With PBEsol, we obtain for AlBi₂Ti₄ [I4/mcm] a net moment of 0.00 μB per atom.

Calculations on Li<sub>2</sub>SrSnTe<sub>4</sub> [I-42m, #121] with HSE06+D3 yield a net moment of 0.00 μB per atom.

Calculations on Hg2TeS [I-42d] with r2SCAN+rVV10 yield a net moment of 0.00 μB per atom.

With r2SCAN, we obtain for PtZr<sub>23</sub>N<sub>12</sub> [Pmm2, #25] a net moment of 0.00 μB per atom.

With r2SCAN, we obtain for PuCuAl [Imma, #74] a net moment of 0.00 μB per atom.

With r2SCAN+rVV10, we obtain for PuNi<sub>2</sub>Ga [P6<sub>3</sub>/mmc, #194] a net moment of 0.00 μB per atom.

With r2SCAN+rVV10, we obtain for BaCaZn [Cmcm, #63] a net moment of 0.00 μB per atom.

Calculations on TiTeSe [P3m1] with r2SCAN+rVV10 yield a net moment of 0.00 μB per atom.

Calculations on ZrTiSb [I4/mmm, #139] with r2SCAN yield a net moment of 0.00 μB per atom.

With r2SCAN, we obtain for TiNb<sub>3</sub>N<sub>4</sub> [Pm-3m, #221] a net moment of 0.00 μB per atom.

Calculations on PrAsO<sub>3</sub> [P2<sub>1</sub>/m, #11] with r2SCAN+rVV10 (remark: 4f moments left out) yield a net moment of 0.00 μB per atom.

With r2SCAN, we obtain for ErAu<sub>2</sub> [I4/mmm, #139] (remark: 4f moments left out) a net moment of 0.00 μB per atom.

With r2SCAN+rVV10, we obtain for Th<sub>5</sub>Sn<sub>3</sub> [P6<sub>3</sub>/mcm, #193] a net moment of 0.00 μB per atom.

With HSE06, we obtain for Ca<sub>2</sub>ZrTiSi<sub>2</sub>O<sub>10</sub> [P-1, #2] a net moment of 0.00 μB per atom.

Calculations on Co<sub>3</sub>Al<sub>2</sub>Si [P4/mmm, #123] with r2SCAN yield a net moment of 0.24 μB per atom.

Calculations on Ti<sub>15</sub>WS<sub>32</sub> [R-3m, #166] with r2SCAN (remark: the magnetic order is undecided) yield a net moment of 0.03 μB per atom.

Calculations on TiV<sub>8</sub>W<sub>3</sub> [P3m1, #156] with r2SCAN yield a net moment of 0.00 μB per atom.

Calculations on RbFeF<sub>4</sub> [P4/mmm, #123] with r2SCAN+U yield a net moment of 0.00 μB per atom.

With r2SCAN, we obtain for Ca2Pt4GaGe3 [P-4m2] a net moment of 0.00 μB per atom.

Calculations on HgGa<sub>4</sub>As<sub>4</sub>Se [R3m, #160] with r2SCAN+rVV10 yield a net moment of 0.00 μB per atom.

Calculations on BaCa<sub>7</sub>Hf<sub>12</sub>O<sub>32</sub> [Cm, #8] with r2SCAN yield a net moment of 0.00 μB per atom.

Calculations on monoclinic InVO4 [C2/m] with HSE06 yield a net moment of 0.00 μB per atom.

Calculations on Sc4GeSe3 [R-3m] with r2SCAN+rVV10 yield a net moment of 0.00 μB per atom.

With r2SCAN+rVV10, we obtain for Pd2BiSe [P-6m2] a net moment of 0.00 μB per atom.